Calculated properties

An Ir_Si center in 3C-silicon carbide (F-43m) (1×10²⁰ cm⁻³ of defects in the +1 charge state, neglecting phonon-carrier scattering) was studied in PBEsol (partly with r²SCAN force constants) + T-matrix and Boltzmann transport (remark: the same calculation in r2SCAN missed its lab check on dopants that give free carriers; from a small supercell, whose images affect the defect strongly), where its lattice thermal conductivity at 300 K (with only the defect's mass change) equals 163 W/(m K).